LiGaGeSeS3 (space group P1)
functional: PBEsol
shear modulus (Hill average): 15.80 GPa
Young's modulus (Hill average): 40.29 GPa
Poisson's ratio (Hill average): 0.275
longitudinal speed of sound in a polycrystal: 3.838 km/s
transverse speed of sound in a polycrystal: 2.138 km/s

LaBiO4 (space group C2/c)
functional: MACE-MPA-0+D3(BJ) (machine-learned potential)
shear modulus (Hill average): 49.76 GPa
Young's modulus (Hill average): 130.5 GPa
Poisson's ratio (Hill average): 0.311
longitudinal speed of sound in a polycrystal: 4.872 km/s
transverse speed of sound in a polycrystal: 2.552 km/s
elastic Debye temperature: 345.2 K

ordered Sc0.8In0.2N (space group Immm)
functional: PBE0
shear modulus (Hill average): 150.2 GPa
Young's modulus (Hill average): 364.7 GPa
Poisson's ratio (Hill average): 0.214
longitudinal speed of sound in a polycrystal: 8.869 km/s
transverse speed of sound in a polycrystal: 5.353 km/s
elastic Debye temperature: 779.5 K

InBPAs (space group Pmm2)
functional: PET-OMAD-S (machine-learned potential)
shear modulus (Hill average): 40.02 GPa
Young's modulus (Hill average): 104.5 GPa
Poisson's ratio (Hill average): 0.305
Vickers hardness (empirical estimate): 6.043 GPa
longitudinal speed of sound in a polycrystal: 5.257 km/s
transverse speed of sound in a polycrystal: 2.784 km/s

YInTe2 (space group Amm2)
functional: r2SCAN
shear modulus (Hill average): 31.44 GPa
Young's modulus (Hill average): 77.96 GPa
Poisson's ratio (Hill average): 0.240
longitudinal speed of sound in a polycrystal: 3.746 km/s
transverse speed of sound in a polycrystal: 2.192 km/s
elastic Debye temperature: 235.2 K

NbMo2 (space group Cmme)
functional: PET-OMat-S (machine-learned potential)
shear modulus (Hill average): 78.36 GPa
Young's modulus (Hill average): 210.0 GPa
Poisson's ratio (Hill average): 0.340
longitudinal speed of sound in a polycrystal: 5.833 km/s
transverse speed of sound in a polycrystal: 2.870 km/s
elastic Debye temperature: 376.3 K

In7NP3As3 (space group R3m)
functional: PET-OMat-S+D3(BJ) (machine-learned potential)
shear modulus (Hill average): 27.57 GPa
Young's modulus (Hill average): 72.13 GPa
elastic constant C11: 102.0 GPa
elastic constant C12: 43.54 GPa
elastic constant C13: 37.47 GPa
elastic constant C33: 124.3 GPa

In6As5N (space group P31m)
functional: PBEsol
shear modulus (Hill average): 27.28 GPa
Young's modulus (Hill average): 71.59 GPa
highest zone-centre vibration of the computed cell: 479.5 cm⁻¹
energy of mixing from InN and InAs in the P63mc structure: 45.73 meV/atom
Poisson's ratio (Hill average): 0.312
Vickers hardness (empirical estimate): 4.120 GPa

In4NPSb2 (space group I-4)
functional: PBEsol
shear modulus (Hill average): 26.11 GPa
Young's modulus (Hill average): 68.78 GPa
elastic constant C11: 87.68 GPa
elastic constant C12: 50.43 GPa
elastic constant C13: 51.71 GPa
elastic constant C33: 81.10 GPa

Nb3Ta2Mo4 (space group P-3m1)
functional: PBEsol
shear modulus (Hill average): 80.69 GPa
Young's modulus (Hill average): 217.0 GPa
elastic constant C11: 328.7 GPa
elastic constant C12: 181.8 GPa
elastic constant C13: 184.3 GPa
elastic constant C33: 333.0 GPa

Zr4CdAg (space group P4/mmm)
functional: MACE-MPA-0 (machine-learned potential)
shear modulus (Hill average): 30.96 GPa
Young's modulus (Hill average): 82.80 GPa
elastic constant C11: 133.5 GPa
elastic constant C12: 46.26 GPa
elastic constant C13: 75.47 GPa
elastic constant C33: 102.0 GPa

Ag2HfP2 (space group P-3m1)
functional: PET-MAD-S 1.6 (machine-learned potential)
shear modulus (Hill average): 39.94 GPa
Young's modulus (Hill average): 106.8 GPa
elastic constant C11: 163.7 GPa
elastic constant C12: 96.58 GPa
elastic constant C13: 82.73 GPa
elastic constant C33: 140.2 GPa

CsCdP (space group P-6m2)
functional: PET-OMat-S (machine-learned potential)
shear modulus (Hill average): 17.15 GPa
Young's modulus (Hill average): 41.88 GPa
elastic constant C11: 70.62 GPa
elastic constant C12: 19.16 GPa
elastic constant C13: 6.53 GPa
elastic constant C33: 35.95 GPa

LiMgZrAu (space group F-43m)
functional: PET-MAD-S 1.6 (machine-learned potential)
shear modulus (Hill average): 38.73 GPa
Young's modulus (Hill average): 101.2 GPa
elastic constant C11: 114.8 GPa
elastic constant C12: 73.59 GPa
elastic constant C44: 58.97 GPa
Poisson's ratio (Hill average): 0.307

InB2N3 (space group P3m1)
functional: PBEsol
shear modulus (Hill average): 112.8 GPa
Young's modulus (Hill average): 290.8 GPa
elastic constant C11: 334.6 GPa
elastic constant C12: 148.0 GPa
elastic constant C13: 128.4 GPa
elastic constant C33: 673.3 GPa

InSeS (space group P21/c)
functional: PET-OMat-S (machine-learned potential)
shear modulus (Hill average): 14.50 GPa
Young's modulus (Hill average): 36.48 GPa
Poisson's ratio (Hill average): 0.258
longitudinal speed of sound in a polycrystal: 3.122 km/s
transverse speed of sound in a polycrystal: 1.783 km/s
elastic Debye temperature: 195.7 K

Mn3ZnS2Te2 (space group R3m)
functional: PET-OMat-S (machine-learned potential)
remark: not the ground state
shear modulus (Hill average): 6.62 GPa
Young's modulus (Hill average): 18.82 GPa
elastic constant C11: 61.92 GPa
elastic constant C12: 32.36 GPa
elastic constant C13: 26.46 GPa
elastic constant C33: 67.59 GPa

Mo3TiV2C6 (space group P3m1)
functional: PET-OMAD-S (machine-learned potential)
shear modulus (Hill average): 144.9 GPa
Young's modulus (Hill average): 374.6 GPa
elastic constant C11: 489.7 GPa
elastic constant C12: 183.2 GPa
elastic constant C13: 224.5 GPa
elastic constant C33: 461.4 GPa

Ag3VTe4 (space group P-43m)
functional: vdW-DF
shear modulus (Hill average): 5.77 GPa
Young's modulus (Hill average): 15.63 GPa
elastic constant C11: 28.36 GPa
elastic constant C12: 12.79 GPa
elastic constant C44: 4.71 GPa

Cd2Hg2ZnS5 (space group Imm2)
functional: PET-OMat-S (machine-learned potential)
shear modulus (Hill average): 18.79 GPa
Young's modulus (Hill average): 50.55 GPa
Poisson's ratio (Hill average): 0.345
longitudinal speed of sound in a polycrystal: 3.760 km/s
transverse speed of sound in a polycrystal: 1.829 km/s
elastic Debye temperature: 208.8 K

SrB2C2 (space group P4/mbm)
functional: MACE-MPA-0 (machine-learned potential)
shear modulus (Hill average): 81.41 GPa
Young's modulus (Hill average): 204.3 GPa
elastic constant C11: 372.9 GPa
elastic constant C12: 189.9 GPa
elastic constant C13: 33.12 GPa
elastic constant C33: 166.3 GPa

lithium orthoantimonate (space group P-43n)
functional: MACE-MPA-0 (machine-learned potential)
shear modulus (Hill average): 15.20 GPa
Young's modulus (Hill average): 41.43 GPa
elastic constant C11: 112.5 GPa
elastic constant C12: 19.05 GPa
elastic constant C44: 5.46 GPa
highest zone-centre vibration of the computed cell: 743.0 cm⁻¹

Ir4Bi3SbP4 (space group P1)
functional: PET-OMat-S (machine-learned potential)
shear modulus (Hill average): 75.53 GPa
Young's modulus (Hill average): 190.6 GPa
highest zone-centre vibration of the computed cell: 456.4 cm⁻¹
energy of mixing from IrSbP and IrBiP in the P21/c structure: 7.202 meV/atom
Poisson's ratio (Hill average): 0.262
longitudinal speed of sound in a polycrystal: 4.535 km/s

BaAg2SiTe3Se (space group Cm)
functional: SevenNet-0 (machine-learned potential)
shear modulus (Hill average): 8.23 GPa
Young's modulus (Hill average): 22.74 GPa
highest zone-centre vibration of the computed cell: 364.2 cm⁻¹
Poisson's ratio (Hill average): 0.382
longitudinal speed of sound in a polycrystal: 2.776 km/s
transverse speed of sound in a polycrystal: 1.214 km/s